DFT results

Q: What does CCSD(T) embedded in RPA+ give for O migration by the vacancy mechanism in BN (hexagonal, on N's site, paired with a vacancy of N, charge +2) (remark: The guest and the vacancy have formal charges of one sign, so they may repel, and be kept together only by the definition; At the highest saddle the closed shell isn't the lowest electronic state; The region's orbitals weren't clearly set apart from the rest in both structures, so the two regions may not be alike; The program warned of embedding_orbital_count_uncertain; this method missed its lab check)?
A: The migration barrier (within the (0 0 1) plane) is 6.00 eV.